Computed values

Task: estimate the DFT (LDA) result for Pd4GeSi (space group P-6m2) (under 2.5 GPa).
Answer: density of states within about 0.2 eV of the Fermi level 0.459 states/eV per atom

Q: What does PET-OMAD-S (machine-learned potential) give for a freestanding sheet of Sn2GeMgO4 (uniaxially strained by +0.8% along a shortest lattice vector)?
A: The energy relative to the unstrained cell is 0.221 meV/atom and the uniaxial stress, positive in tension is 0.255 N/m.